At the r2SCAN meta-GGA level, the (100) surface of BaSrAlRuO6 (F-43m) (remark: may be polar) shows a surface energy of 1.3 J/m2.